We ran DFT-LDA on tetragonal HfPd<sub>6</sub>TiZn<sub>4</sub> in I4/mmm, No. 139 (remark: doubtful: it includes the strain energy of another functional's geometry) and found that its ΔH<sub>mix</sub> relative to TiPd<sub>3</sub>Zn<sub>2</sub> (P4/mmm) and HfPd<sub>3</sub>Zn<sub>2</sub> (P4/mmm) is -5.641 meV/atom.